First-principles data

crystal & method & newly formed Ru–P bond distance in product 1 [angstrom] & Mayer bond order of the new Ru-P bond in the first product & net atomic charge of Ru in the first product by Hirshfeld partitioning [e] & interatomic distance R(H-C) of the newly created bond in the second product [angstrom] & Mayer bond order of the second product's new hydrogen–carbon bond \\
\hline
gas-phase protonolysis of CpRu(CO)2Et by PH$_3$, giving Ru(C$_2$H$_5$)(PH$_2$)(CO)$_2$ and CpH & ωB97X-D3(BJ) & 2.30 & 1.18 & 0.28 & 1.11 & 0.92 \\